We ran DFT-PBEsol on SrAuGe3 (space group I4mm, no. 107) and found that its near-Fermi-level density of states (DOS, window half-width ≈ 0.2 eV) is 0.258 states/eV per atom. When Mg2HgN2 (space group C2/m) is calculated with DFT-r2SCAN (remark: without LO-TO splitting), the highest Γ-point phonon frequency is 680 1/cm. We ran DFT-HSE06 on NbTa2W3 (space group Cmm2) and found that its near-Fermi-level density of states (DOS, window half-width ≈ 0.2 eV) is 0.623 states/eV per atom. When HgPbF6 (space group R-3, no. 148) is calculated with DFT-r2SCAN, the D_calc is 6.773 g/cc and the mean distance to the closest neighbouring atom is 2.107 Å.